First-principles data

Ni9Ge2Si [P4/mmm]
functional: r2SCAN
G-modulus: 104 GPa
Young's modulus E: 271 GPa